- Cu (Fm-3m), V-N pair (V on Cu's site and interstitial N), 108-site supercell, 4.08 Å apart, sharing 1 host neighbour, N beside 6 Cu: r²SCAN (remark: not checked against measurements; may not be converged with the k-mesh) binding energy (positive if they attract) 0.020 eV
- NiSi (Pnma), defect pair formed by two off-centre N-on-Ni substitutionals, MnP type structure, 96-site supercell, 5.44 Å apart, on lattice sites 4.08 Å apart, sharing no host neighbours, each N beside 3 Si and 1 Ni: PBEsol on rescaled r²SCAN geometries (remark: not checked against measurements; may include binding to the vacancy beside N; the interaction reaches far, so further shells and periodic images may matter) binding energy (positive if they attract) 0.137 eV
- Ru (No. 194), defect pair of copper and off-center fluorine, each replacing one ruthenium atom,, 96-site supercell, pair separation 3.57 Å, lattice-site separation 4.27 Å, 3 common host neighbors, F coordinated by 3 Ru: PBEsol on rescaled r²SCAN geometries (remark: the same calculation in r2SCAN missed its lab check on indium's pairs in Cu and Ag; may include binding to the vacancy beside F) binding energy (positive if they attract) 0.028 eV
- one F atom on a suspended h-BN monolayer with a N-centred tetravacancy (the N and its three nearest neighbours removed): HSE06-D3(BJ) on r²SCAN+rVV10 geometries (remark: barely checked against measurements; a lower site may be missing) binding energy (at its deepest site, against the free atom, positive if bound) 3.49 eV, energy relative to ½ F2 (at its deepest site) -2.73 eV, energy relative to an adatom on the pristine sheet (at its deepest site) -2.40 eV
- Mo (Im-3m), N-P pair (interstitial N and P on Mo's site), 108-site supercell, 3.52 Å apart, sharing 2 host neighbours, N beside 6 Mo: RPBE on rescaled r²SCAN geometries (remark: not checked against measurements; the interaction reaches far, so further shells and periodic images may matter) binding energy (positive if they attract) 0.125 eV
- Ir (Fm-3m), O-S pair (both atoms off-center substitutionals on Ir sites), 108-site supercell, 2.11 Å apart, on lattice sites 2.72 Å apart, sharing no host neighbours, O beside 2 Ir, S beside 4 Ir: RPBE on rescaled r²SCAN geometries (remark: the same calculation in r2SCAN missed its lab check on indium's pairs in Cu and Ag; may include binding to the vacancies beside the guests) binding energy (positive if they attract) 0.878 eV